Computed values

DD-RSH-CAM predicts that Sb on Mo's site in 2H-MoS2 (P63/mmc) (remark: this charge state isn't settled) has a nearest-neighbour Sb–S distance, charge state -3 of 2.55 Å and a displacement of Sb from the lattice site in charge state -3 of 0.04 Å.

DD-RSH-CAM gives Sb on Cd's site in zinc-blende CdS (F-43m) a nearest-neighbour Sb–S distance, charge state +3 of 2.36 Å, a displacement of Sb from the lattice site in charge state +3 of 0.01 Å, a nearest-neighbour Sb–S distance, charge state +2 of 2.48 Å, a displacement of Sb from the lattice site in charge state +2 of 0.05 Å, a nearest-neighbour Sb–S distance, charge state +1 of 2.54 Å and a displacement of Sb from the lattice site in charge state +1 of 0.20 Å.